niobium triselenide (NbSe3) (space group Cmcm, orthorhombic) | r2SCAN+rVV10 | spectral reflectance R(λ) at 450 nm 36 % | spectral reflectance R(λ) at 550 nm 35 % | spectral reflectance R(λ) at 633 nm 40 % | spectral reflectance R(λ) at 650 nm 41 %
Ca2ScRh5B2 (space group P4/mbm) | r²SCAN | spectral reflectance R(λ) at 450 nm 42 % | spectral reflectance R(λ) at 550 nm 49 % | spectral reflectance R(λ) at 633 nm 53 % | spectral reflectance R(λ) at 650 nm 53 %
Sn4Sb3Se (space group Cmmm) | r2SCAN+rVV10 | spectral reflectance R(λ) at 450 nm 78 % | spectral reflectance R(λ) at 550 nm 76 % | spectral reflectance R(λ) at 633 nm 73 % | spectral reflectance R(λ) at 650 nm 73 %
ScZr5Zn4 (space group P4/mmm) | r²SCAN | spectral reflectance R(λ) at 450 nm 55 % | spectral reflectance R(λ) at 550 nm 57 % | spectral reflectance R(λ) at 633 nm 56 % | spectral reflectance R(λ) at 650 nm 55 %
Ta2PdS5 (space group C2/m, monoclinic) | r²SCAN | spectral reflectance R(λ) at 450 nm 32 % | spectral reflectance R(λ) at 550 nm 30 % | spectral reflectance R(λ) at 633 nm 29 % | spectral reflectance R(λ) at 650 nm 29 %
Ti2IrGa (space group F-43m, cubic) | r²SCAN | spectral reflectance R(λ) at 450 nm 54 % | spectral reflectance R(λ) at 550 nm 55 % | spectral reflectance R(λ) at 633 nm 56 % | spectral reflectance R(λ) at 650 nm 56 %
Er3Pt2Ga9 (space group Immm, orthorhombic) | r²SCAN | spectral reflectance R(λ) at 450 nm 56 % | spectral reflectance R(λ) at 550 nm 56 % | spectral reflectance R(λ) at 633 nm 57 % | spectral reflectance R(λ) at 650 nm 57 %
Ag4SbSe4 (space group C2/m, monoclinic) | r2SCAN+rVV10 | spectral reflectance R(λ) at 450 nm 43 % | spectral reflectance R(λ) at 550 nm 41 % | spectral reflectance R(λ) at 633 nm 38 % | spectral reflectance R(λ) at 650 nm 37 %
YbB2O4 (space group Pbcn) | r²SCAN | spectral reflectance R(λ) at 450 nm 10 % | spectral reflectance R(λ) at 550 nm 8 % | spectral reflectance R(λ) at 633 nm 9 % | spectral reflectance R(λ) at 650 nm 11 %
AuSe3 (space group Pnma, orthorhombic) | r2SCAN+rVV10 | spectral reflectance R(λ) at 450 nm 35 % | spectral reflectance R(λ) at 550 nm 33 % | spectral reflectance R(λ) at 633 nm 36 % | spectral reflectance R(λ) at 650 nm 35 %
Mg3Pt2Sn (space group Pmc2_1, orthorhombic) | r²SCAN | spectral reflectance R(λ) at 450 nm 59 % | spectral reflectance R(λ) at 550 nm 69 % | spectral reflectance R(λ) at 633 nm 74 % | spectral reflectance R(λ) at 650 nm 74 %
NiAuZn3 (space group P21/m) | r²SCAN | spectral reflectance R(λ) at 450 nm 60 % | spectral reflectance R(λ) at 550 nm 57 % | spectral reflectance R(λ) at 633 nm 60 % | spectral reflectance R(λ) at 650 nm 61 %